At the r2SCAN level, SnZn$_{4}$Se$_{5}$ in No. 139 shows a lowest ω$_{opt}$(Γ) (< 0 if imaginary) of -59.74 cm^-1. According to PBEsol, InGaPBi in No. 156 (at the lattice parameters of InGaPSb) has a lowest ω$_{opt}$(Γ) (< 0 if imaginary) of 26.17 cm^-1. According to HSE06, Mg$_{5}$S$_{3}$SeTe in No. 44 has a lowest ω$_{opt}$(Γ) (< 0 if imaginary) of 49.91 cm^-1. At the r2SCAN level, TiZrSr$_{2}$O$_{6}$ in No. 12 ((001) in-plane biaxial strain of +1.6%) shows a lowest ω$_{opt}$(Γ) (< 0 if imaginary) of 30.10 cm^-1, an average ε$_{∞}$ of 4.851 and a mean long-wavelength refractive index of 2.202. According to r2SCAN, MgCsSbBr$_{6}$ in No. 149 (at p = 6 GPa) has a lowest ω$_{opt}$(Γ) (< 0 if imaginary) of -46.46 cm^-1, an average ε$_{∞}$ of 4.021, a mean long-wavelength refractive index of 2.005 and a double refraction (n$_{e}$ − n$_{o}$) of -0.072. According to PET-MAD-S 1.6+D3(BJ) (machine-learned potential), YFCl$_{2}$ in No. 194 (at the lattice parameters of YFBr$_{2}$) has a lowest ω$_{opt}$(Γ) (< 0 if imaginary) of 10.62 cm^-1. According to MACE-MPA-0 (machine-learned potential), CaMnCr4Se8 in F-43m has a lowest ω$_{opt}$(Γ) (< 0 if imaginary) of 76.25 cm^-1. At the PBEsol level, TaAlO$_{4}$ in No. 65 shows a lowest ω$_{opt}$(Γ) (< 0 if imaginary) of 108.0 cm^-1. According to PET-OMat-S (machine-learned potential), ScCuGeS$_{4}$ in No. 82 has a lowest ω$_{opt}$(Γ) (< 0 if imaginary) of 78.14 cm^-1. At the MACE-MPA-0 (machine-learned potential) level, Al$_{2}$Pt$_{3}$PdZr$_{2}$ in No. 156 shows a lowest ω$_{opt}$(Γ) (< 0 if imaginary) of 64.69 cm^-1. According to HSE06, Mg6TiO8 in Fm-3m (+0.75% uniaxial strain along [001]) has a lowest ω$_{opt}$(Γ) (< 0 if imaginary) of 188.6 cm^-1. According to PET-MAD-S 1.6+D3(BJ) (machine-learned potential), InAlSb2 in P-4m2 (+0.8% biaxial strain in the (001) plane) has a lowest ω$_{opt}$(Γ) (< 0 if imaginary) of 41.43 cm^-1. At the HSE06 level, Y3Pt2Ga in P4/mmm shows a lowest ω$_{opt}$(Γ) (< 0 if imaginary) of 45.75 cm^-1. At the r2SCAN level, Al$_{3}$Ni$_{8}$C in No. 89 shows a lowest ω$_{opt}$(Γ) (< 0 if imaginary) of 21.01 cm^-1. At the vdW-DF2 level, SrAg2Se2 in P-3m1 shows a lowest ω$_{opt}$(Γ) (< 0 if imaginary) of 44.58 cm^-1. At the PET-MAD-S 1.6+D3(BJ) (machine-learned potential) level, GaIn$_{3}$Se$_{3}$S in No. 8 (at p = 4 GPa) shows a lowest ω$_{opt}$(Γ) (< 0 if imaginary) of 42.82 cm^-1. At the PET-MAD-S 1.6 (machine-learned potential) level, ZnMg$_{5}$Te$_{6}$ in No. 162 (uniaxial strain ∥ [0001]: +1%) shows a lowest ω$_{opt}$(Γ) (< 0 if imaginary) of 43.16 cm^-1. At the HISS level, CoTiGe in No. 194 (at the lattice parameters of MnCoGe) (remark: doubtful: the result may have an error that comes from the set-up or the analysis) shows a lowest ω$_{opt}$(Γ) (< 0 if imaginary) of -338.2 cm^-1. According to HSE06, MgIr2Ga in P4/mmm has a lowest ω$_{opt}$(Γ) (< 0 if imaginary) of 101.1 cm^-1. At the r2SCAN level, Au$_{3}$Sr$_{2}$Ge in No. 166 ((0001) in-plane biaxial strain of +1.5%) shows a lowest ω$_{opt}$(Γ) (< 0 if imaginary) of 33.11 cm^-1. At the r2SCAN level, AuNi$_{2}$Y$_{3}$ in No. 123 (at the lattice parameters of Y$_{3}$Ni$_{2}$Cu) shows a lowest ω$_{opt}$(Γ) (< 0 if imaginary) of 53.23 cm^-1. According to r2SCAN, KCsH$_{4}$N$_{2}$ in No. 6 has a lowest ω$_{opt}$(Γ) (< 0 if imaginary) of -63.12 cm^-1, an average ε$_{∞}$ of 2.610 and a mean long-wavelength refractive index of 1.616. According to r2SCAN+D3(BJ), ZrHf$_{2}$S$_{2}$Se$_{4}$ in No. 12 ((001) in-plane biaxial strain of -1%) has a lowest ω$_{opt}$(Γ) (< 0 if imaginary) of 55.61 cm^-1. At the HSE06+D3(BJ) level, BiSAt in No. 11 (+4.5% strain along the [100] axis, no transverse cell relaxation) shows a lowest ω$_{opt}$(Γ) (< 0 if imaginary) of 39.25 cm^-1. According to r2SCAN, Cd$_{4}$S$_{2}$SeTe in No. 156 has a lowest ω$_{opt}$(Γ) (< 0 if imaginary) of 24.31 cm^-1, an average lattice thermal conductivity at room temperature of 3.929 W/m-K, a lattice thermal conductivity perpendicular to the c axis at room temperature of 4.287 W/m-K, a phonon thermal conductivity along the c-axis at room temperature of 3.212 W/m-K and an isotopically pure lattice thermal conductivity κ$_{pure}$ at room temperature, averaged over x, y and z of 3.995 W/m-K. At the PET-MAD-S 1.6 (machine-learned potential) level, Ti$_{4}$C$_{2}$AsSe in No. 187 shows a lowest ω$_{opt}$(Γ) (< 0 if imaginary) of 131.5 cm^-1. At the PBEsol level, CrB in Cmcm (+1.2% shear strain between [100] and [010]) shows a lowest ω$_{opt}$(Γ) (< 0 if imaginary) of 285.4 cm^-1. According to PET-MAD-S 1.6 (machine-learned potential), Mo6GaSi in Pm-3 has a lowest ω$_{opt}$(Γ) (< 0 if imaginary) of 142.9 cm^-1. At the PBEsol level, PdAg$_{2}$F$_{3}$Br in No. 38 shows a lowest ω$_{opt}$(Γ) (< 0 if imaginary) of -34.61 cm^-1. At the LDA level, O1-NiO2 in P-3m1 (remark: doubtful: it relaxed to a cell whose proportions differ from the given one's by over 8%) shows a lowest ω$_{opt}$(Γ) (< 0 if imaginary) of 512.7 cm^-1. According to HSE06, AlYLaAg in No. 216 has a lowest ω$_{opt}$(Γ) (< 0 if imaginary) of 67.80 cm^-1. At the PBEsol level, PtLi$_{5}$ in No. 189 shows a lowest ω$_{opt}$(Γ) (< 0 if imaginary) of 131.7 cm^-1.